DFT results

| Compound | Method | Remark | Result |
|---|---|---|---|
| crystalline Ta on amorphous HfSiO4 with 7 O/nm² between them | DFT-r2SCAN | a learned potential made the glass | work function of the parted electrode 4.636 eV; unrelaxed work of separation 1.141 J/m² |
| Ba3Re on amorphous ZrO2 | DFT-r2SCAN | a learned potential made the glass | work function of the parted electrode 2.354 eV |
| AgTa on amorphous HfO2 | DFT-r2SCAN | a learned potential made the glass | work function of the parted electrode 3.928 eV; unrelaxed work of separation 0.927 J/m² |
| HfO₂ with a crystalline Zr₃WN₄ overlayer, with 7 interfacial O atoms per nm² | DFT-r2SCAN | a learned potential made the glass | work function of the parted electrode 4.947 eV |
| largely disordered AgZn on amorphous Al2O3 with 4.5 O/nm² between them | DFT-r2SCAN | a learned potential made the glass | work function of the parted electrode 4.961 eV |
| Co3Mo on amorphous HfO2 | DFT-r2SCAN | a learned potential made the glass | work function of the parted electrode 4.228 eV; unrelaxed work of separation 2.215 J/m² |
| HfO₂ with a crystalline ReRu overlayer, with 4.5 interfacial O atoms per nm² | DFT-r2SCAN | a learned potential made the glass | work function of the parted electrode 5.666 eV; unrelaxed work of separation 2.062 J/m² |
| Al₂O₃ with a MnTi overlayer | DFT-r2SCAN | a learned potential made the glass | work function of the parted electrode 3.412 eV; unrelaxed work of separation 3.141 J/m² |
| In3Pt on amorphous HfSiO4 | DFT-r2SCAN | a learned potential made the glass | work function of the parted electrode 3.954 eV; unrelaxed work of separation 0.447 J/m² |
| HfO₂ with a largely disordered Cd overlayer, with 4.5 interfacial O atoms per nm² | DFT-r2SCAN | a learned potential made the glass | work function of the parted electrode 4.809 eV |
| largely disordered Cu3La on amorphous ZrO2 with 7 O/nm² between them | DFT-r2SCAN | a learned potential made the glass | work function of the parted electrode 3.571 eV |
| Al₂O₃ with a largely disordered LaPt overlayer, with 4.5 interfacial O atoms per nm² | DFT-r2SCAN | a learned potential made the glass | work function of the parted electrode 2.848 eV |
| Al₂O₃ with a crystalline Ti₃NbN₄ overlayer | DFT-r2SCAN | a learned potential made the glass | work function of the parted electrode 2.865 eV; unrelaxed work of separation 1.414 J/m² |
| HfO₂ with a crystalline MoC overlayer | DFT-r2SCAN | a learned potential made the glass | work function of the parted electrode 4.194 eV; unrelaxed work of separation 1.240 J/m² |
| ZrO₂ with a crystalline Mo₃Ru overlayer | DFT-r2SCAN | a learned potential made the glass | work function of the parted electrode 3.929 eV; unrelaxed work of separation 2.835 J/m² |
| ZrO₂ with an Ir₃Ca overlayer | DFT-r2SCAN | a learned potential made the glass | work function of the parted electrode 2.757 eV; unrelaxed work of separation 2.797 J/m² |